Computed values

With DFT-r2SCAN, we obtain for a neutral Sr vacancy in Sr2Ru3O8 (C2/m) (26-atom cell, from the pure elements) (remark: doubtful) a formation energy of 6.7 eV. With DFT-PBEsol, we obtain for a neutral Ir vacancy (site 1 of 2) in Mg2Ir3Zn3 (Amm2) (24-atom cell, from the pure elements) a formation energy of 1.0 eV. With MACE-MPA-0 (machine-learned potential), we obtain for a neutral K vacancy (10-fold site) in K3MnH5 (I4/mcm) (36-atom cell, from the pure elements) (remark: not the ground state) a formation energy of 1.1 eV. With DFT-HSE06, we obtain for the neutral point defect Ru_Al in RuCu₃Al₈ (Pm3̄m, cubic) (24-atom cell, from the pure elements) (remark: doubtful: it includes the strain energy of another functional's geometry) a formation energy of 1.1 eV. Calculations on the neutral point defect V_S (site 1 of 3) in ordered Cd₀.₅Zn₀.₅S₀.₅Se₀.₅ (Pmm2, orthorhombic) (24-atom cell, from the pure elements) with DFT-PBEsol yield a formation energy of 2.9 eV. With rev-vdW-DF2, we obtain for a neutral Ni-on-Nb antisite (site 2 of 2) in Nb3Ni5Sb5 (C2) (26-atom cell, from the pure elements) (remark: doubtful: it includes the strain energy of another functional's geometry) a formation energy of 2.1 eV. With MS-PBEl, we obtain for the neutral point defect Mgᵢ in MgYZn₄ (P6/mmm, hexagonal) (36-atom cell, from the pure elements) (remark: doubtful: it includes the strain energy of another functional's geometry) a formation energy of 1.3 eV. With r2SCAN+D3(BJ), we obtain for the neutral point defect V_Te (site 4 of 7) in ordered Hf₀.₂₅Zr₀.₇₅Se₀.₂₅Te₁.₇₅ (Pm, monoclinic) (24-atom cell, from the pure elements) a formation energy of 3.3 eV. Calculations on a neutral Ba vacancy in BaCaCdSb2 (Cmc21) (30-atom cell, from the pure elements) with r2SCAN+D3(BJ)-ATM (remark: doubtful: it includes the strain energy of another functional's geometry) yield a formation energy of 4.6 eV. Calculations on a neutral Ga vacancy (next to 2 N and 2 P) in Ga3NP2 (Imm2) (30-atom cell, from the pure elements) with DFT-r2SCAN yield a formation energy of 4.0 eV. With r2SCAN+rVV10, we obtain for a neutral S vacancy in Ti4InN2S (P-6m2) (32-atom cell, from the pure elements) a formation energy of 3.8 eV. Calculations on the neutral point defect V_Ti in TiRh₂Si (I4/mmm, tetragonal) (32-atom cell, from the pure elements) with DFT-PBEsol yield a formation energy of 2.5 eV. Calculations on the neutral point defect V_N (site 3 of 5) in Ga₈N₇P (Cm, monoclinic) (32-atom cell, from the pure elements) with DFT-HSE06 (remark: doubtful: it includes the strain energy of another functional's geometry) yield a formation energy of 3.4 eV. With DFT-HSE06, we obtain for the neutral point defect Ag_Mn in MnPt₂Ag (P4/mmm, tetragonal) (32-atom cell, from the pure elements) (remark: doubtful: it includes the strain energy of another functional's geometry) a formation energy of 1.9 eV. With DFT-r2SCAN, we obtain for the neutral point defect V_Sb in Y₅Sb₃ (P6₃/mcm, hexagonal) (32-atom cell, Sb-rich) a formation energy of 4.4 eV. Calculations on a neutral Se vacancy (site 2 of 3) in ZnGa2SSe3 (P1) (35-atom cell, from the pure elements) with r2SCAN+rVV10 yield a formation energy of 2.8 eV. Calculations on the neutral point defect V_Zr (next to 6 Se) in ZrPtSe₂Te₂ (P3m1, trigonal) (36-atom cell, from the pure elements) with r2SCAN+rVV10 yield a formation energy of 6.6 eV. With AM05, we obtain for the neutral point defect V_Sc (6-fold site) in ordered Sc₁.₅Al₁.₅NO₃ (C2/m, monoclinic) (28-atom cell, from the pure elements) (remark: doubtful: it includes the strain energy of another functional's geometry) a formation energy of 10.1 eV. With DFT-HSE06, we obtain for a neutral Te vacancy (site 3 of 5) in Pb2Sn8Se5Te5 (P1) (40-atom cell, from the pure elements) (remark: doubtful: it includes the strain energy of another functional's geometry) a formation energy of 1.8 eV. With DFT-PBEsol, we obtain for the neutral point defect V_N in Mg₆In₂N (P4/mmm, tetragonal) (36-atom cell, from the pure elements) a formation energy of 1.7 eV. With DFT-HSE06, we obtain for the neutral point defect Oᵢ in Nb₄Pt₅Ge₅ (P1, triclinic) (28-atom cell, from the pure elements) (remark: doubtful: it includes the strain energy of another functional's geometry) a formation energy of -0.8 eV. With DFT-HSE06, we obtain for a neutral Pd vacancy (site 3 of 3) in Pd5Ag (P4/mmm) (54-atom cell, Pd-rich) (remark: doubtful: it includes the strain energy of another functional's geometry) a formation energy of 1.2 eV. Calculations on the neutral point defect Arᵢ in BaHf₄S₈ (R3̄m, rhombohedral) (26-atom cell, from the pure elements) with DFT-HSE06 (remark: doubtful: it includes the strain energy of another functional's geometry) yield a formation energy of 0.6 eV. With MACE-MPA-0 (machine-learned potential), we obtain for the neutral point defect V_Sr in Sr₃Rh₂Cu (R3̄c, rhombohedral) (24-atom cell, from the pure elements) (remark: doubtful) a formation energy of 2.5 eV.